the short-circuited Ir/o-Hf0.5Zr0.5O2/Ir heterostructure (polar Pca2_1 phase, all layers (111)-oriented) (6 cation planes thick, ordered alloy, fcc Ir strained to fit the film, abrupt single-domain model, polarization counted from cubic fluorite, with 1/2 O removed for each outermost cation at its top interface, polarized toward the top interface, planes counted from the interface that the polarization points away from) was studied in r2SCAN+rVV10 (remark: not checked against measurements), where its LDOS at E_F (cation plane 1) equals 0.050 per eV per cation, its LDOS at E_F (cation plane 2) equals 0.0031 per eV per cation, its LDOS at E_F (cation plane 3) equals 0.00017 per eV per cation, its LDOS at E_F (cation plane 4) equals 0.00020 per eV per cation, its LDOS at E_F (cation plane 5) equals 0.0047 per eV per cation and its LDOS at E_F (cation plane 6) equals 0.098 per eV per cation.